Simulation summary

SiCl3OC(CH3)(CHC(CH3)(O)) adsorbed on Sc/Si-terminated ScSi(010) (axes c < a < b) by rev-vdW-DF2 (remark: a lower, chelated state may have been missed) → shortest O–Sc bond length between adsorbate and surface 2.05 Å, shortest C–Sc bond length between adsorbate and surface 2.45 Å, shortest Cl–Sc bond length between adsorbate and surface 2.75 Å, longest C-C bond length in the adsorbate 1.52 Å, longest intra-adsorbate C-O bond length 1.50 Å, internal O-Si bond length of the adsorbate 1.59 Å